First-principles data

| Compound | Space group | System | Functional | Remark | Surface energy γ [J m-2] |
|---|---|---|---|---|---|
| LuNi$_8$Pd$_{10}$ScTi$_4$ | P4/mmm, #123 | (100) slab, ISPIN = 1 | r2SCAN meta-GGA | - | 2.2 |
| CaH$_2$O$_7$Ta$_2$ | Amm2, #38 | (010) slab | r2SCAN+rVV10 | - | 0.4 |
| HgBe3Te4 | Pmn21 | (010) surface | r2SCAN+rVV10 | - | 0.4 |
| Mg$_3$Ni$_4$P$_4$ | Immm, #71 | (110) slab, ISPIN = 1 | r2SCAN meta-GGA | - | 1.1 |
| InGa3Ge2S2 | Pc | (012) surface | r2SCAN meta-GGA | - | 0.6 |
| Cr$_4$Mo$_4$Si$_{23}$Tc$_4$ | P1, #1 | (100) slab, ISPIN = 1 | r2SCAN meta-GGA | may be polar | 2.2 |
| LaO$_3$Os | Pnma, #62 | (011) slab | r2SCAN meta-GGA | - | 1.2 |
| B2CS | I-42d | (112) surface | r2SCAN meta-GGA | may be polar | 1.9 |
| CrCu$_3$S$_4$ | P-43m, #215 | (211) slab | r2SCAN meta-GGA | - | 0.5 |
| ScCrO3 | R3c | (01-12) surface | r2SCAN meta-GGA | - | 1.5 |
| ordered Cd$_{0.5}$Zn$_{0.5}$Te | I-42d, #122 | (001) slab | r2SCAN meta-GGA | - | 0.4 |
| Se$_5$Sn$_2$Sr | Pbam, #55 | (201) slab | r2SCAN+rVV10 | - | 0.4 |